Simulation summary

MoSSe (P-3m1, #164), nanosheet, number of layers: 4 / PBE+D3(BJ) / cleavage energy: 0.54 J/m2
TiSnS4 (C2/m, #12), nanosheet, layer count 1 / PBE+D3(BJ) / cleavage energy: 0.39 J/m2
BiSbSeTe2 (R3m), sheet, 2 layers / PBE+D3(BJ) / cleavage energy: 0.45 J/m2
1T-TiTe2 (P-3m1), sheet, 4 layers / LDA / cleavage energy: 0.36 J/m2
tellurite (tellurium dioxide), nanosheet, number of layers: 2 / PBE+D3(BJ) / cleavage energy: 0.55 J/m2
WO2 (R3m), sheet, 2 layers / PBE+D3(BJ) / cleavage energy: 0.50 J/m2
rhombohedral graphite (carbon) (R-3m, #166), nanosheet, number of layers: 5 / LDA / cleavage energy: 0.12 J/m2
Ge2SeS (Pmc21, #26), nanosheet, layer count 1 / rev-vdW-DF2 / cleavage energy: 0.49 J/m2
SnGeSe2 (P21/m, #11), nanosheet, layer count 1 / rev-vdW-DF2 (remark: doubtful) / cleavage energy: 0.45 J/m2
TiSnS2Se2 (Cm, #8), nanosheet, number of layers: 3 / LDA (remark: doubtful: it includes the strain energy of another functional's geometry) / cleavage energy: 0.17 J/m2
Hf3Zr2S10 (C2/m, #12), nanosheet, number of layers: 2 / PBE+D3(BJ) / cleavage energy: 0.42 J/m2
orthorhombic germanium monosulfide, nanosheet, number of layers: 3 / rev-vdW-DF2 (remark: doubtful) / cleavage energy: 0.51 J/m2
Bi2Sb2Se3Te3 (Cm, #8), nanosheet, layer count 1 / PBE+D3(BJ) / cleavage energy: 0.42 J/m2
CdInAlS4 (R3m, #160), nanosheet, layer count 1 / PBE+D3(BJ) / cleavage energy: 0.29 J/m2
vanadium diselenide (VSe2) (P-3m1, #164), nanosheet, number of layers: 3 / r²SCAN+D3(BJ) / cleavage energy: 0.48 J/m2
Bi2SSe2 (R-3m, #166), nanosheet, number of layers: 2 / PBE+D3(BJ) / cleavage energy: 0.40 J/m2
antimony sulfide (Sb2S3) (R-3m, #166), nanosheet, layer count 1 / optB88-vdW / cleavage energy: 0.41 J/m2
cadmium chloride (CdCl2) (R-3m, #166), nanosheet, number of layers: 3 / r²SCAN+D3(BJ) / cleavage energy: 0.20 J/m2
Zn3SiSe (P3m1, #156), nanosheet, number of layers: 2 / LDA / cleavage energy: 0.46 J/m2
antimony(III) telluride (Sb2Te3) (R-3m, #166), nanosheet, number of layers: 2 / PBE+D3(BJ) / cleavage energy: 0.49 J/m2
Ga2SeS (Cm), sheet, 4 layers / PET-OMat-S+D3(BJ) (machine-learned potential) / cleavage energy: 0.32 J/m2
NbW2S5Se (Cm, #8), nanosheet, number of layers: 2 / PBE+D3(BJ) / cleavage energy: 0.63 J/m2
ScInSe3 (P3m1), sheet, 1 layer / PBE+D3(BJ) / cleavage energy: 0.44 J/m2
hexagonal gallium telluride, nanosheet, number of layers: 2 / PBE+D3(BJ) / cleavage energy: 0.31 J/m2